C14H7NaO8 (space group P-1) was studied in HSE, where its theoretical monolayer band gap equals 2.84 eV.
H_{i} in calcium silicon nitride (space group Pbca) was studied in DD-RSH-CAM, where its trap level Et − Ev (+/-) equals 3.36 eV and its trap depth Ec − Et (+/-) equals 2.09 eV.
Within r²SCAN with HSE06 band edges, F_{O} in gamma-magnesium orthogermanate (at the defect's most favorable μ limit) is found to have an E_form (EF at midgap) of 0.53 eV.
Within r²SCAN, CsLiCdP2O7 (210) (space group Pmc21) (terminated by half a plane of O, with half a plane of Cs2Li4O4, half a plane of O and O beneath, from the bulk band edges) is found to have a conduction band minimum below the vacuum level of 2.42 eV.
The (100) surface of Rb3NaTiO4 (space group P21/c) (ending in Rb over O) was studied in r²SCAN, where its tensile surface stress τ averaged over in-plane directions equals 0.1 N/m.
Within r²SCAN+rVV10 with HSE06 band edges, Br on Te's site in Bi3SbTe6 (space group R-3m) (site 3a at 0 0 0, in the growth that favours it most) is found to have a defect formation energy at the valence band maximum (q = +1) of -0.10 eV, a defect formation energy at the valence band maximum (q = 0) of 0.61 eV and a defect formation energy at the valence band maximum (q = -1) of 1.79 eV.
Within HSE, a randomly mixed alloy of ZnxMg1−xAl2O4 (x = 0.25) (space group Fd-3m) is found to have a theoretical E_gap of 6.76 eV.
Within r²SCAN, a (0001)-oriented surface of Fe3Co2Al3 intermetallic (space group R3m) (terminated by half a plane of Fe, with Al, Co and Al beneath and, on the other side, terminated by half a plane of Fe, with Al, Co and Fe beneath) is found to have an average surface energy of the two slab faces of 2.16 J/m^2 and a mean surface stress (fxx + fyy)/2 (tension positive) of 1.5 N/m.
V_{S} in bismuth tin sulfide (Bi4SnS7) (space group P-3m1) (defect at 2d (1/3, 2/3, 0.92), optimal synthesis conditions for its formation) was studied in r²SCAN+rVV10 with HSE06 band edges (remark: further charges may be stable), where its E_form (EF at midgap) equals -0.03 eV.
Within r²SCAN, K2NiF4-type Ba2RuO4 (101) (space group I4/mmm) (terminated by half a plane of Ba, with O beneath) is found to have an average surface energy of the two slab faces of 1.04 J/m^2 and a mean surface stress (fxx + fyy)/2 (tension positive) of 1.0 N/m.
orthorhombic bismuth tantalate (100) (terminated by 2 O, with TaO2 beneath, from the bulk band edges) was studied in r²SCAN, where its VBM depth below vacuum equals 6.41 eV.
Within r²SCAN+rVV10, a small hole polaron in benzenesulfonamide (space group Pc) is found to have a self-trapping energy of 0.33 eV.